Crystal, Space group, Method, E_f [eV/atom]
LaLu₅Nb₂O₁₄, "C2/m, No. 12", GGA-PBEsol, -3.4